1. HZO (Pc), complex of a substitutional scandium impurity at the hafnium site and the hydrogen interstitial, polar orthorhombic polymorph, Hf/Zr ordered in alternate (001) layers, net charge -2, local symmetry C1: r2SCAN meta-GGA hydrogen–zirconium bond distance in the defect center 1.957 Å, total spin moment m_spin 0 μ_B